CaSi23 in Pm-3n by r2SCAN => bare plasma frequency ωpl 1.74 eV, rms electron group velocity at EF 3.23 ×10⁵ m/s, product of resistivity and mean free path 53.5 ×10⁻¹⁶ Ω m²
C9H9NO2S in P-1 by r2SCAN+rVV10 => density of states effective mass for electrons 8.5 m0, CB effective density of states at 300 K 6.2e+20 per cm³, energy distance from the lowest conduction band to the next 0.02 eV, hole mass 4.5 m0, mh* (DOS) 7.0 m0, effective density of states in the valence band at 300 K 4.7e+20 per cm³